Computed values

Al$_3$Ga$_3$Mg$_2$ (Pmmm, #47) was studied in r2SCAN, where its resistivity times mean free path along worst axis equals 7.71 ×10⁻¹⁶ Ω m².
Within r2SCAN, 193Ir Mössbauer spectroscopy of Ir$_5$Nb (Cmmm, #65) is found to have a mean isomer shift against Ir metal of 0.37 mm/s.
Within r2SCAN, Ti$_5$Ge$_3$N (P6$_3$/mcm, #193) is found to have a quadrupole coupling size (N) of 0.647 MHz and a highest NQR line (N) of 0.485 MHz.
Within r2SCAN, ZnPt$_2$Nb (P4/mmm, #123) is found to have a wavelength (dip in reflectance) of 400 nm and a reflectance (dip in reflectance) of 48 %.
FeBr$_3$ (ferric bromide) (R$\bar{3}$, #148) was studied in r²SCAN+U+rVV10, where its net moment equals 0.0 μB/atom.
Zr$_2$CrBa$_3$O$_9$ (C2/m, #12) was studied in r²SCAN+U, where its elastic constant (C11) equals 298 GPa, its elastic constant (C12) equals 97.1 GPa, its elastic constant (C13) equals 94.6 GPa, its elastic constant (C22) equals 310 GPa, its elastic constant (C23) equals 99.7 GPa and its elastic constant (C33) equals 300 GPa.
Within r²SCAN shifted to the HSE06 gap, triclinic K5Tl(CO3)Se3 (P-1, triclinic) is found to have a calculated onset above band gap of 0.04 eV, an onset of direct absorption at 10 per μm of 2.79 eV, a direct absorption at 589 nm of 0.00 per μm and an efficiency of an ideal solar cell 0.5 μm thick by direct absorption of 11.2 %.
C26H20N2O2S4 (P-1) was studied in r²SCAN+rVV10 shifted to the HSE06 gap, where its calculated onset above band gap equals 0.04 eV, its onset of direct absorption at 10 per μm equals 2.27 eV, its direct absorption at 589 nm equals 0.00 per μm and its efficiency of an ideal solar cell 0.5 μm thick by direct absorption equals 17.7 %.
Ti$_2$IBrCl$_2$ (Pmn2$_1$, #31) was studied in r²SCAN+U+rVV10, where its electron mass within layers equals 5.1 m_e, its electron density of states mass equals 6.7 m_e, its effective density of conduction states at 300 K equals 4.4e+20 per cm³, its distance to the next conduction band of its spin equals 0.00 eV, its hole mass equals 11 m_e and its hole mass within layers equals 7.4 m_e.
AlRh$_2$TiLa (I$\bar{4}$m2, #119) was studied in r2SCAN, where its energy of formation equals -0.8 eV/atom.
SnNb$_5$Ge$_2$ (I4/mcm, #140) was studied in r2SCAN, where its states at the Fermi level equals 0.47 per eV per atom.
C20H5F5 (P-1) was studied in r²SCAN+rVV10 shifted to the HSE06 gap, where its direct absorption at 589 nm equals 0.00 per μm and its efficiency of an ideal solar cell 0.5 μm thick by direct absorption equals 11.3 %.